When the (100) facet of petříčekite (copper diselenide) (12.7-Å-thick slab) is calculated with r2SCAN (remark: doubtful: it includes the strain energy of another functional's geometry), the E_surf is 0.48 J/m^2.
We ran PBE on Ga₃P₂Sb [Imm2, No. 44] and found that its lattice parameter a is 4.056 angstrom, its lattice parameter b is 12.15 angstrom, its c is 5.731 angstrom, its D_calc is 4.619 g/cm^3, its mean nearest-neighbor separation is 2.428 angstrom and its closest atom–atom distance is 2.390 angstrom.
When Mn₂LaSi₂(101) surface [I4/mmm, No. 139] (7.4-Å-thick slab) is calculated with PBEsol, the electronic density of states near the Fermi level (within about 0.2 eV) is 0.840 states/eV per atom, the degree of spin polarisation around EF is -6.50 % and the maximum local spin moment is 2.510 μB.
When the (010) surface of PdIn2 [I4/mmm] (9.1 Å film) is calculated with r2SCAN, the mean nearest-neighbor separation is 2.819 angstrom, the film thickness t from the outermost nuclear positions is 7.517 angstrom and the closest atom–atom distance is 2.728 angstrom.
When ordered PbSe₀.₅Te₀.₅(010) surface [Pmc2₁, No. 26] (7.5-Å-thick slab) is calculated with CHGNet 0.3.0 (machine-learned potential), the E_surf is 0.17 J/m^2.
We ran rev-vdW-DF2 on Cu₂GeTe₃ (copper germanium telluride) [Imm2, No. 44] (remark: doubtful: it includes the strain energy of another functional's geometry) and found that its formation energy is -0.02 eV per atom. Experimentally, Cu2GeTe3 (phase not stated) has a formation enthalpy of -92 kJ/mol (298 K, EMF).
When Sn at the Ti position (Sn_Ti) in cubic strontium titanate [Pm3̄m, No. 221] (1 of 8 replaced) is calculated with r²SCAN+rVV10, the computed widest DOS gap near the Fermi level EF is 2.348 eV and the computed HOMO-LUMO gap is 2.348 eV. When undoped SrTiO3 (Pm-3m) is measured, the band gap is 3.2 eV (bulk).
When ordered Mg₀.₅Zn₀.₅O(112̄0) surface [R3m, No. 160] (4.9-Å-thick slab) is calculated with PBE, the CBM depth below vacuum is 3.37 eV.
We ran PBEsol on a neutral Li interstitial defect (Liᵢ) in Al₂ScBiO₆ [R3, No. 146] (relative to the pure elements, supercell of 40 atoms) and found that its formation energy is 1.90 eV.
When MgBa₂(101) surface [I4/mcm, No. 140] (11.2-Å-thick slab) is calculated with PBEsol, the E_vac − EF is 2.48 eV.
We ran PBEsol on KBiF₆ (potassium hexafluorobismuthate) [P4₂/mcm, No. 132] and found that its computed bandgap energy is 3.19 eV.
When Al₄Ti(112̄0) surface [R3̄m, No. 166] (5.9-Å-thick slab) is calculated with PBEsol, the computed bandgap energy is 0.00 eV.